At the transition-state theory on ωB97M-V//r2SCAN+rVV10 level, the reaction C8H17S* + H2O → OctSH + OH* at a full inhibitor layer of 1-octanethiol (bound by OctSH + OH* → C8H17S* + H2O; 4.2 per nm²) on a-HfO2 with a surface OH coverage of 6.7 per nm² (1.19 nm² cell, gas at 10 Pa) (remark: r2SCAN+rVV10 missed its lab check on layers' densities and losses; one patch of a glass that a learned potential made) shows an activation energy of the reaction from the adsorbed state, from the local Arrhenius slope at 250 °C of 0.87 eV, a log k (base 10, k in s⁻¹) for the surface reaction from the adsorbed state at 250 °C of 4.2, a log10 of the reverse rate constant in s⁻¹ at 250 °C of -0.1, an E_A (Arrhenius) for volatile product desorption at 250 °C of 1.86 eV, a log10 of the rate coefficient for desorption of the gaseous product in s⁻¹ at 250 °C of 2.5 and a lg of the reactive collision probability at the surface at 250 °C of -2.2.

At the transition-state theory on r2SCAN+rVV10 level, the reaction MoH2(C5H5)* + H2 → MoH3(C5H5)* + H* (with that H on an atom that held the fragment) on methylated amorphous SiO2 (a model of SiOCH), with 2.8 Si-CH3 and 1.4 OH per nm², carrying the product of O-H* + MoCp2H2 → O-MoH2(C5H5)* + CpH (1.45 nm² cell, gas at 10 Pa) (remark: not checked against measurements; one patch of a glass that a learned potential made; the slab may have a lower form; with estimated vibrations) shows an activation energy of the reaction from the adsorbed state, from the local Arrhenius slope at 250 °C of 1.45 eV, a log10 of the prefactor of the reaction from the adsorbed state in s⁻¹ at 250 °C of 13.3, a log k (base 10, k in s⁻¹) for the surface reaction from the adsorbed state at 250 °C of -0.6, a log10 of the reverse rate constant in s⁻¹ at 250 °C of 13.0 and a log10 of forward reaction events per site per second at 250 °C, disregarding the reverse reaction of -9.1.